Calculated properties

Formula & Space group & System & Theory & Remark & Result \\
\hline
Ni at the Σ17 (530)/[001] STGB of body-centered cubic Mo & - & solute concentration at the boundary of 1 atom/0.87 nm² & RPBE & the same calculation in r2SCAN missed its lab check & segregation energy from a substitutional site in bulk Mo (negative if bound) (most stable site) -1.11 eV \\
gaseous Pt(MeCp)Me2(NH2) & - & name: amidodimethyl(methylcyclopentadienyl)platinum & B2GP-PLYP-D3(BJ)//ωB97X-D3(BJ) & not checked against measurements & vertical ionization energy 8.00 eV; adiabatic ionization energy 6.80 eV; adiabatic electron affinity (the anion is rearranged) 0.87 eV; anion vertical detachment energy (the anion is rearranged) 2.97 eV \\
cubic CdTe & - & pair made of sodium incorporated on the cadmium sublattice and a cadmium vacancy, most favourable atomic arrangement for each defect charge & r2SCAN & not checked against measurements & lowest principal value of the elastic dipole (positive if it expands the crystal) (charge -1, Fermi level at the valence band top) -9.6 eV; middle principal value of the elastic dipole (positive if it expands the crystal) (charge -1, Fermi level at the valence band top) -3.0 eV; highest principal value of the elastic dipole (positive if it expands the crystal) (charge -1, Fermi level at the valence band top) -2.1 eV \\
K substituting for Au at the Σ7 (321)[-111] symmetric tilt grain boundary in fcc Au & - & 1 K atom per 0.32 nm² of GB, loaded normal to the GB at 0 K, lateral dimensions fixed, 44-site bicrystal, minimum width 5.1 Å, GB spacing 12 Å, strain relative to the clean bicrystal length, tension positive & PBEsol & not fully relaxed; a rearranged structure's, as it has already given way in part & normal stress (at 9% strain) 1.7 GPa; normal stress (at 12% strain) 1.7 GPa; normal stress (at 21.75% strain) 5.3 GPa; normal stress (at 22.5% strain) 5.4 GPa; normal stress (at 24% strain) 5.4 GPa; normal stress (at 27% strain) 5.3 GPa \\
inward diffusion of O at the Si-terminated PtSi(011) surface & - & axes b < a < c, the most weakly bound atom of an adsorbed layer of 5.1 O atoms/nm² (4 per cell), with the others left on the surface, from its most stable site on the surface to that up to 2.37 Å deep & rev-vdW-DF2 & not checked against measurements; the layer reconstructs the surface, and other reconstructions may be lower; a whole plane shifted sideways, so it may depend on the slab's size; rough, as the saddle is mainly a motion of other atoms; the saddle leads to a state with a displaced host atom & rate prefactor (300 °C) 5.8e+12 s⁻¹ \\
a-SiO2 with F at an areal density of 4.1 × 10¹⁴ cm⁻² & - & etch step (*O)3SiF + H2O(g) → (*O)2SiF(OH) + *OH (H2O breaking the Si-O back bond), at the silicon atom that originally has one 1.56 Å Si-F bond and 1.61, 1.62 and 1.64 Å Si-O bonds, losing the 1.62 Å bond, 1.45 nm² per cell & HSE06-D3(BJ)//r2SCAN+rVV10 with a ωB97M-V cluster correction & r2SCAN+rVV10 missed its lab check on barriers; one patch of a glass that a learned potential made; one site of one small amorphous model; the surface is metastable, as it has a lower form & activation barrier (from the adsorbed state) 1.24 eV; transition-state energy (relative to the separated reactants) 0.99 eV; reverse barrier 2.01 eV; overall barrier (largest rise from any state to a later one) 1.24 eV \\
indium gallium oxide (amorphous, 2 In per 1 Ga) & - & O atom (bonded to 3 In and 1 Ga at 1.92 to 2.24 Å), defect-free, melt-quenched sample 3 & r2SCAN with semicore states & such values missed their lab check; a learned potential made the glass & quadrupole coupling C_Q of ¹⁷O 2.01 MHz \\
B on Si's site with added H near the interface of pseudomorphic Si0.75Ge0.25 on Si(001) & - & 3.4 Å into the Si from interface 1 & r2SCAN & one site in one model; shallow levels aren't counted & stable charge across the gap of Si0.75Ge0.25 0.00 e \\
Ge-Ge bond oxidation of Ge(OH)3-GeH3 (germanium cluster model) by H2O2 with HF in aqueous solution & - & 1 mol dm⁻³ preassociated etchant, 3 further water molecules treated explicitly, oxidation in more than one elementary step & PBE0-D3(BJ)/SMD//B3LYP-D4 & this method missed its lab check; the change with temperature is unreliable; B3LYP-D4 and ωB97M-V disagree, so the saddle may be misplaced; ωB97M-V's barriers for Ge and SiGe are far above those from measured etch rates & log10 of the Eyring rate per bond in s⁻¹ (80 °C, 1 mol/L of preassociated etchant) -6.8 \\
interstitial H in amorphous In-Mg oxide (In:Mg = 5:1) & - & 145-atom sample no. 2, Fermi level at the conduction band minimum, against ½H2 & HISS & a learned potential made the glass; not checked against measurements & formation energy at the most stable site (charge +1) -1.19 eV; formation energy at the most stable site (charge -1, counting only the hydride at -1) 0.57 eV \\
wurtzite ZnO & P63mc & Ga on Zn's site next to a vacancy of Zn, in its lowest form at each charge & DD-r2SCAN & not checked against measurements & relaxation volume (charge +1, Fermi level at the valence band top) 4.9 Å³; relaxation volume (charge +1, Fermi level at the conduction band bottom) 7.3 Å³; slope of the formation energy with tensile biaxial strain in the (001) plane (charge +1, Fermi level at the valence band top) -41 meV/%; slope of the formation energy with tensile strain under uniaxial stress along [100] (charge +1, Fermi level at the valence band top, minimum over orientations) -19 meV/%; slope of the formation energy with tensile strain under uniaxial stress along [100] (charge +1, Fermi level at the valence band top, maximum over orientations) -8 meV/% \\
aqueous [Mn(H3SiO4)2(H2O)4] & - & octahedral, sextet, ligand bound by 2 O, protonated at O ×6; ligand, in any protonation state: silicate & ωB97M-V/SMD//B3LYP-D4 with no outer waters & - & lowest Wiberg bond order from Mn to the ligand's O 0.21; highest Wiberg bond order from Mn to the ligand's O 0.25; lowest Wiberg bond order from Mn to water 0.10; highest Wiberg bond order from Mn to water 0.14 \\
amorphous SiO2 on amorphous InGaZnO4 & - & O atom (bonded to 1 Si at 1.63 Å and 2 In at 2.10 to 2.47 Å; 2.9 Å from the defect's centre; 1.5 Å into the amorphous InGaZnO4 from the interface) at an O vacancy with added N (charge 0; spin moment 1 μB; 1.3 Å into the amorphous InGaZnO4 from the interface) in a stack & HSE06 & one small model of the interface & intrinsic-atomic-orbital (IAO) charge of O (ground state) -0.92 e \\
tetragonal (P42/nmc) Hf0.5Zr0.5O2 co-doped with 12.5 at.% Sc and 6.25 at.% Mo (cation basis) & - & no applied stress, one SQS realization with cell contents Hf13Zr13Sc4Mo2O64 & HSE06 on r2SCAN+rVV10 geometries & not checked against measurements & highest filled level relative to the polar Pca21 phase's (aligned at the anions) -0.14 eV; lowest empty level relative to the polar Pca21 phase's (aligned at the anions) 0.41 eV \\
gas-phase ligand exchange Rh(hfac)(CO)2 + Zn(C2H5)2 → Rh(C2H5)(CO)2 + Zn(C2H5)(hfac) & - & hfac: hexafluoroacetylacetonate & ωB97M-V//ωB97X-D3(BJ) & not checked against measurements & activation enthalpy at 298 K (from separated reactants, singlet path) 13.0 kJ/mol \\
Sn-doped Pbcn HfO2 (6.25 cat.% Sn) & - & in-plane lattice fixed to the polar phase's (001) plane at +2% biaxial strain, most stable orientation of this phase, one Hf30Sn2O64 special quasirandom structure & r2SCAN+rVV10 & - & volume per cation site 37.69 Å³; mean in-plane stress (positive if tensile) 12.1 GPa \\
reaction Co(iPr-dad)2* → Co(CH3CH(CH3)NCHCNCH(CH3)CH3)(iPr-dad)* + H* on Si-terminated CoSi2(111) precovered with 4.0 CH3 per nm² & - & 1.49 nm² cell, iPr-dad: 1,4-diisopropyl-1,4-diazabutadiene & harmonic transition-state theory on r2SCAN+rVV10//rev-vdW-DF2 & the same calculation in rev-vdW-DF2 missed its lab check on clean surfaces' barriers; the layer rearranges into a higher form than its reference, and a lower one may exist; may be too fast, as any rise to the separated fragments isn't counted & log10 of the forward rate constant in s⁻¹ (200 °C) 7.5; log10 of the forward rate constant in s⁻¹ (300 °C) 8.4; log10 of the forward rate constant in s⁻¹ (400 °C) 9.0 \\
In-Ga-Zn oxide (amorphous, 2:3:1 metal atomic ratio) & - & In atom (bonded to 6 O at 2.10 to 2.47 Å), defect-free, melt-quenched sample 3 & r2SCAN with semicore states & such values missed their lab check, which had only other elements; a learned potential made the glass; the sign means little, as η is near 1 & quadrupole coupling C_Q of ¹¹⁵In 314 MHz \\
zinc-blende GaP & F-43m & N on P's site next to Si on Ga's site, charge 0, spin 1/2, about Cs symmetry, nucleus: Si with 1 N at 1.83 Å and 3 P at 2.32 to 2.33 Å, part of the defect and with the most spin & PBEsol on HSE06 geometries & probably depends on the cell's size & net spin on the atom (in its Voronoi cell) 0.096 electrons \\
CH3CH(CH3)NCHCH* → CH3CH(CH3)N* + C2H2* on Al-terminated Ni2Al3(10-11) & - & - & RPBE//rev-vdW-DF2 & - & activation barrier from the adsorbed reactant 1.57 eV \\
hydroxylated MgO(111), with 13.1 bridging OH per nm² & - & band of the antisymmetric deformation of CH3 bonded to N (12 modes per cell) at the reacting site after the step O-H* + Hf(NMe2)4 → O-Hf(NMe2)3* + HNMe2, 0.9 nm² cell & rev-vdW-DF2 & such values missed their lab check in r2SCAN+rVV10; the product may have lower forms & harmonic wavenumber (intensity-weighted mean) 1432 cm-1 \\
Ge dangling bond with two Ge and one O back bonds near the Ge(001)/HfO2 interface & - & 0.4 Å into the Ge from interface 2, the lower (001) face of Ge against HfO2, total charge 0, reaction: Ge-H → bare Ge + H on a nearby anion & r2SCAN + transition-state theory with a kT/h prefactor & one path at one site in one model; not checked against measurements & log10 of the zero-point-corrected reverse rate per second (at 125 °C) 2.6; log10 of the zero-point-corrected reverse rate per second (at 400 °C) 7.0 \\
reduced-density amorphous InGaZnO4 (ρ = 5.53 g cm⁻³) & - & O atom (neighbours Zn at 2.01 Å (which has 4 O), Zn at 2.10 Å (4 O), In at 2.13 Å (4 O), In at 2.28 Å (6 O); 2.85 Å from the defect) at an O vacancy (charge 0; the missing O was bonded to 1 In, 1 Ga and 2 Zn; nearest metals Ga at 1.6 Å, Zn at 1.8 Å, In at 2.2 Å, Zn at 2.6 Å and Ga at 3.5 Å), 1 eV broadening applied, energy calibrant: measured ZnO peak & r2SCAN with half a core hole & such values missed their lab check; a learned potential made the glass & onset of the O K-edge absorption (where the cross-section reaches 0.25 Mb) 531.26 eV; centroid of the O K-edge absorption (over 528 to 548 eV) 538.09 eV; peak energy of the O K-edge absorption (1st of 3 peaks) 534.4 eV; peak energy of the O K-edge absorption (2nd of 3 peaks) 538.0 eV; peak energy of the O K-edge absorption (3rd of 3 peaks) 541.5 eV \\
4H-SiC & - & chlorine incorporated on the carbon sublattice, 4H polytype, C(h) site, neutral charge state, 1 unpaired electron & PBEsol & from a small supercell, whose images affect the defect strongly & on-site force constant of Cl (softest direction) 6.7 eV/Å²; on-site force constant of Cl (intermediate direction) 9.8 eV/Å²; on-site force constant of Cl (stiffest direction) 10.8 eV/Å² \\
cubic ZnS (F-43m) with Cl on 1.56% of the S sites (4.0×10²⁰ cm⁻³) & - & periodic array of neutral dopants, at the undoped r2SCAN lattice, no spin-orbit coupling & TASK on r2SCAN geometries & not checked against measurements & computed band gap of the undoped host 3.822 eV \\
nitrogen dangling bond with three Ga neighbours plus an added F atom, near the interface of Si3N4 grown on the polar faces of GaN & - & interface 2 (Si3N4 on N-polar GaN(000-1)), 1.1 Å into the GaN & r2SCAN & one site in one model; the site was built around H, so may be tight; a lower structure may be missing; the passivant doesn't stay bonded at the defect; the defect moves or rebonds away from this site; not checked against measurements & passivation reaction energy (negative if exothermic) exchanging atoms with F2 molecules (Fermi level at mid-gap of GaN) -1.53 eV; passivation reaction energy (negative if exothermic) from HF, releasing 1/2 H2 (Fermi level at mid-gap of GaN) 1.29 eV \\
h-BN & - & pair made of aluminum incorporated on the boron sublattice and antisite nitrogen on the boron sublattice, expt. lattice, Q = 0 & r2SCAN & such values missed their lab check & initial-state N 1s binding-energy shift from the perfect crystal (one atom 0.8 Å from the defect's centre) 0.07 eV; initial-state N 1s binding-energy shift from the perfect crystal (one atom 1.4 Å from the defect's centre) 3.57 eV; initial-state N 1s binding-energy shift from the perfect crystal (one atom 1.9 Å from the defect's centre) 1.23 eV; initial-state N 1s binding-energy shift from the perfect crystal (one atom 2.1 Å from the defect's centre) -1.26 eV; initial-state N 1s binding-energy shift from the perfect crystal (one atom 2.6 Å from the defect's centre) 1.10 eV; initial-state N 1s binding-energy shift from the perfect crystal (one atom 2.8 Å from the defect's centre) -1.22 eV \\
vapor-phase protolysis MoO2F2 + (CH3)3CNH2 -> MoO2((CH3)3CNH)F + HF & - & - & ωB97X-D3(BJ) & - & reaction entropy at 298 K and 1 bar -26.8 J/(mol K); zero-point contribution to the reaction enthalpy -7.8 kJ/mol \\
hydroxylated anatase TiO2(001) surface (4.7 terminal OH/nm²) & - & surface Ti atom (bonded to 5 O, and to N of the adsorbate; 1.6 Å below the adsorbate-free surface's top heavy atom) beside intact adsorbed BuNH2, adsorbed at an areal density of 0.78/nm² & r2SCAN+rVV10 & the real surface's full reconstruction is left out; at best metastable, as a reacted form is lower & shortest bond length Ti-O 1.83 Å; longest bond length Ti-O 2.02 Å; bond length Ti-N (to the adsorbate) 2.25 Å \\
CH3C(=NCH3)NHCH3* → CH3C(NCH3)2* + H* over Al/Ru-terminated RuAl (110) & - & HMe-amd: N,N'-dimethylacetamidine, Me-amd: N,N'-dimethylacetamidinate & harmonic transition-state theory on RPBE//rev-vdW-DF2 & - & log10 of the forward rate constant in s⁻¹ (200 °C) 9.5; log10 of the forward rate constant in s⁻¹ (300 °C) 10.4; log10 of the forward rate constant in s⁻¹ (400 °C) 11.0; log10 of the backward rate constant in s⁻¹ (300 °C, per site at unit coverages) 2.6; log10 of the reaction probability per collision from the gas (300 °C) -6.4 \\
Al2SbAs & P-4m2, No. 115 & selenium incorporated on the arsenic sublattice, alloy with ordered site occupancies, growth conditions best suited to forming the defect, μ_Se − μ_Se(elemental) = -1.65 eV, μ_As − μ_As(elemental) = -1.22 eV & r2SCAN+rVV10 with HSE06 band edges + a hydrogenic model with r2SCAN's band mass & not checked against measurements & formation energy with Fermi level at valence band top (charge 0) 0.80 eV \\
free-standing (001) slab of polar orthorhombic (Pca21) Hf0.5Zr0.5O2 with 6 cation layers & - & polar axis c, Hf and Zr in alternate planes, 1×2 cell, with 2 × (OH⁻ added on the positive face and H⁺ added on the negative face), doped with 1 La for Hf and 1 interstitial H per 53 Å² cell, dopants in the outermost cation layer at the polarization's positive face & r2SCAN+rVV10 & not checked against measurements & mean change on doping in the bond vectors of cation layer 1 (counted from the polarization's positive face) 0.32 Å; mean change on doping in the bond vectors of cation layer 2 (counted from the polarization's positive face) 0.14 Å; mean change on doping in the bond vectors of cation layer 3 (counted from the polarization's positive face) 0.05 Å; mean change on doping in the bond vectors of cation layer 4 (counted from the polarization's positive face) 0.02 Å; mean change on doping in the bond vectors of cation layer 5 (counted from the polarization's positive face) 0.01 Å; mean change on doping in the bond vectors of cation layer 6 (counted from the polarization's positive face) 0.00 Å \\